crystal & case & method & remark & log10 of the net rate per site in s⁻¹ at 150 °C, for this reaction in the absence of competing ones & log10 of the net rate per site in s⁻¹ at 250 °C, for this reaction in the absence of competing ones & log10 of the net rate per site in s⁻¹ at 350 °C, for this reaction in the absence of competing ones \\
\hline
amorphous HfO2 with 6.7 OH per nm² & reaction O-H* + ZrCp(NMe2)3 → O-Zr(C5H5)(NMe2)2* + HNMe2 (ZrCp(NMe2)3 = (cyclopentadienyl)tris(dimethylamido)zirconium) at a full inhibitor layer of butanethiol (bound by BuSH + OH* → C4H9S* + H2O; 3.3 per nm²), 1.19 nm² cell, gas at 10 Pa & transition-state theory on HSE06-D3(BJ)//r²SCAN+rVV10 & not checked against measurements; a surface atom is drawn up, over an unknown barrier; from a constrained structure, not a true saddle; one patch of a glass that a learned potential made; with estimated vibrations & -16.6 & -14.4 & -13.0 \\